First-principles data

At the r²SCAN level, monoclinic Cs8KYZr3Sb4As4 (C2) shows a magnetic moment of 0.0 μB per atom.
According to r²SCAN, Fe3CoSi4 (P1) has a largest atomic moment of 1.35 μB, a magnetisation of 0.42 T, a size of the spin polarisation at Fermi level of 50 % and a lead of parallel spins over the best other order of 14 meV per magnetic atom.
At the r²SCAN level, trigonal NdTiNbO6 (P3) shows a formation energy of -3.3 eV per atom.
According to r²SCAN+rVV10, the (0 0 1) face of monoclinic Hg2PoSe (P2/m) has a work function of 4.5 eV.
At the r²SCAN level, rhombohedral Na2Hg7 (R-3m) shows a magnetic moment of 0.0 μB per atom.
At the r²SCAN+rVV10 level, the (-211) surface of Cs2Rb2Te3S3 (P1) shows a surface energy of 0.3 J/m².
According to r²SCAN+rVV10, GeSbTe3 (R-3) has a bulk modulus of 25 GPa.
According to r²SCAN+rVV10, Na5Ca2N (R-3m) has a magnetic moment of 0.0 μB per atom.